DFT results

GaPdSrZn₂ in Imm2, #44
functional: r2SCAN
colour CIELAB (L*): 87
colour CIELAB (a*): -2
colour CIELAB (b*): 7
colour CIELAB (C*): 8

Ti4Rh5Cu in P4/mmm
functional: r2SCAN
interband ε2 (3 eV): 24
interband ε2 (5 eV): 12

CuMg₃Pt₂ in Cmmm, #65
functional: r2SCAN
shear modulus: 30.5 GPa
Young's modulus: 83.8 GPa
Poisson ratio: 0.37
density: 9.45 g/cm³
hydrostatic bulk modulus: 111 GPa
universal anisotropy index: 12

SrLaMnTaO6 in Pc
functional: r2SCAN+U
mean spins with what they induce (Mn): 5 μB

AgBaPtSb₂ in P4/nmm, #129
functional: r2SCAN+rVV10
interband ε2 (0.5 eV): 40
interband ε2 (0.75 eV): 30
interband ε2 (1 eV): 28
interband ε2 (1.25 eV): 16
interband ε2 (1.5 eV): 12
interband ε2 (2 eV): 7.4

Mg₄Pd₂Sr in P4₂/mnm, #136
functional: r2SCAN
remark: metallic, and in good metals electrons carry most of the heat
bulk over shear modulus: 2.39
longitudinal sound speed: 4.43 km/s
transverse sound speed: 2.30 km/s
mean sound speed: 2.57 km/s
Debye temperature: 273 K
minimum lattice thermal conductivity: 0.64 W/(m K)

PdRhSb in P4/nmm, #129
functional: r2SCAN
remark: elastically unstable
density: 10.4 g/cm³

Ge₂Rh₂Sc in I4/mmm, #139
functional: r2SCAN
unscreened plasma energy of free electrons: 4.12 eV
least unscreened plasma energy over polarisations: 3.45 eV
lowest plasmon: 16.77 eV
sunlight absorbed by an opaque piece: 44 %
daylight through a 10 nm film: 27 %
width of hyperbolic range: 0.00 eV